Computed values

rev-vdW-DF2 run on Hf4SSe6Te [Cm, #8], neutral vacant Hf site (next to 2 S, 2 Se and 2 Te), 36-atom supercell, elemental reference states (remark: doubtful: it includes the strain energy of another functional's geometry) finished: energy of formation = 5.91 eV
HSE12 run on Ag3PdZn2Si4 [C2, #5] finished: density of states within about 0.4 eV of the Fermi energy = 0.240 states/eV per atom